Formula	Symmetry	Theory	Calculated minimum direct energy gap [eV]
AlLaO6ScY	R3, rhombohedral	DFT-PBE	4.495